Calculated properties

## indium aluminum oxide (InAlO3) (R32)
GGA-PBE results
lowest optical phonon at the zone centre (negative if imaginary): 142.9 cm⁻¹
mean electronic relative permittivity: 4.165
long-wavelength refractive index (mean over directions): 2.041
birefringence (extraordinary less ordinary index): -0.076

## Cs2Pb2Br3I3 (Cmmm)
GGA-PBEsol results
transverse speed of sound in a polycrystal: 1.214 km/s
elastic Debye temperature: 114.0 K

## ordered In0.75Ga0.25Sb (Amm2)
PET-OMat-S (machine-learned potential) results
volume: 34.9 Å³ per atom

## Li3Mg3Ag2 (Amm2), -1% biaxial strain in the (001) plane
GGA-PBEsol results
density of states within about 0.2 eV of the Fermi level: 0.341 states/eV per atom
energy relative to the unstrained cell: 1.029 meV/atom
mean in-plane stress, positive in tension: -0.752 GPa

## K2 O6 Sb1 Ta1 (P4/mmm), [110] axis strained by +3%, remaining dimensions unchanged
r²SCAN results
energy relative to the unstrained cell: 11.60 meV/atom
uniaxial stress, positive in tension: 9.984 GPa

## 4H-Ag (P63/mmc)
MACE-MPA-0 (machine-learned potential) results
remark: without LO-TO splitting
top optical phonon: 146 cm⁻¹

## MnFe2Ni9 intermetallic (P4/mmm)
GGA-PBEsol results
net moment: 1.24 μB per atom

## Zn2SSe (P-4m2)
LDA results
volume: 20.2 Å³ per atom

## Ba3 Cl2 In2 O5 (I4/mmm)
GGA-PBEsol results
calculated smallest direct gap: 2.394 eV

## ordered Sn2.5Ge0.5C2 (R3m)
rev-vdW-DF2 results
density of states within about 0.2 eV of the Fermi level: 0.194 states/eV per atom

## ordered Sc0.5In0.5N (R-3m)
PET-OMAD-S+D3(BJ) (machine-learned potential) results
shear modulus (Hill average): 114.5 GPa
Young's modulus (Hill average): 288.8 GPa
elastic constant C11: 391.7 GPa
elastic constant C12: 130.8 GPa
elastic constant C13: 104.0 GPa
elastic constant C33: 358.7 GPa

## ordered Ge0.25Si1.75C (P3m1)
GFN1-xTB (tight binding) results
volume: 14.4 Å³ per atom

## Se1 Si1 Sr3 (P3m1)
GGA-PBE results
lattice constant a: 4.972 Å
lattice constant c: 8.276 Å
density: 3.467 g/cm³
mean distance to the nearest neighbour: 3.122 Å
shortest distance from Sr to its first shell of neighbours: 2.967 Å
longest distance from Sr to its first shell of neighbours: 3.987 Å

## SrCaO2 (R-3m), -2.4% uniaxial strain along [0001]
GGA-PBE results
mean transverse strain: 0.584 %

## hafnium platinum nickel germanide (Hf2PtNiGe2) (P-4m2), +2% equibiaxial strain in (001)
r²SCAN results
remark: without LO-TO splitting
top optical phonon: 229 cm⁻¹

## ordered Sn0.25Si0.25Ge0.5 (I-42d), +2% axial strain in the [001] direction
B3PW91 results
calculated band gap: 0.97 eV

## carborundum (P-6m2)
LDA results
elastic constant C33: 559.6 GPa
elastic constant C44: 113.0 GPa
Poisson's ratio (Hill average): 0.178
longitudinal speed of sound in a polycrystal: 11.77 km/s
transverse speed of sound in a polycrystal: 7.369 km/s
elastic Debye temperature: 1099 K
experimental value: SiC (3C, F-43m): Debye temperature = 1200 K (quoted as acoustic-phonon Debye temperature, approximate); SiC (phase not stated): Poisson's ratio = 0.14 (ceramic grade SiC-2), longitudinal speed of sound = 11.99 km/s (ceramic, armour-grade tile, density 3.152 g/cm3, ultrasonic), transverse speed of sound = 7.5 km/s (ceramic, 298 K, hot-pressed)

## ordered Cd0.5Zn0.5S (P3m1), [0001] axis strained by -3.6%, remaining dimensions unchanged
PET-OMat-S (machine-learned potential) results
energy relative to the unstrained cell: 10.89 meV/atom
uniaxial stress, positive in tension: -4.257 GPa

## In2AlAs3 (P3m1), on the lattice of In2AlSb3
B3LYP results
remark: doubtful: the k-mesh, or the interpolation on it, may be too coarse
calculated smallest direct gap: 0.661 eV

## ordered Ta0.5Nb0.5N (Pmm2)
GGA-PBEsol results
density of states within about 0.4 eV of the Fermi level: 0.092 states/eV per atom

## hafnium tungsten titanium oxide (Hf2WTiO8) (Pm), -1.6% equibiaxial strain in (001)
GGA-PBEsol results
lattice constant a: 4.694 Å
lattice constant b: 3.022 Å
lattice constant c: 9.711 Å
density: 8.638 g/cm³
mean distance to the nearest neighbour: 1.987 Å
shortest distance from W to its first shell of neighbours: 1.907 Å

## sodium tantalum nitride (NaTaN2) (R-3m)
GGA-PBEsol results
remark: without LO-TO splitting
top optical phonon: 664 cm⁻¹

## CaC2-type lutetium dicarbide
optB88-vdW results
remark: without LO-TO splitting
top optical phonon: 1633 cm⁻¹

## W2Re intermetallic (Fmmm), +2% equibiaxial strain in (001)
LDA results
density of states within about 0.2 eV of the Fermi level: 0.796 states/eV per atom
mean Fermi velocity: 6.502 10⁵ m/s

## ordered Co2Si0.25Ge0.75 (Imm2), under an applied pressure of 16 GPa
GGA-PBEsol results
density of states within about 0.4 eV of the Fermi level: 1.051 states/eV per atom

## B1 Ga1 N2 (P3m1), +1.6% (0001) biaxial strain, out-of-plane dimension fixed
GGA-PBEsol results
calculated band gap: 2.99 eV

## As2 I2 Sb1 Ta1 (P-6m2)
GGA-PBEsol results
density of states within about 0.2 eV of the Fermi level: 0.722 states/eV per atom

## IrCo3 (Cmc21), -0.8% biaxial strain in the (001) plane
GGA-PBE results
net moment: 1.30 μB per atom

## TaMn2 (P63/mmc), +0.8% biaxial strain in the (0001) plane
GGA-PBEsol results
lowest optical phonon at the zone centre (negative if imaginary): 74.87 cm⁻¹

## cubic caesium lead fluoride (Pm-3m), -2% equibiaxial strain in (001)
LDA results
lowest optical phonon at the zone centre (negative if imaginary): -112.4 cm⁻¹

## C1 Ge3 (P-4m2)
LDA results
lowest optical phonon at the zone centre (negative if imaginary): 96.55 cm⁻¹

## NaSr2SiI (P4mm), +2.25% shear strain between [100] and [001]
GGA-PBEsol results
mean distance to the nearest neighbour: 3.018 Å
shortest distance from Sr to its first shell of neighbours: 3.059 Å
longest distance from Sr to its first shell of neighbours: 3.421 Å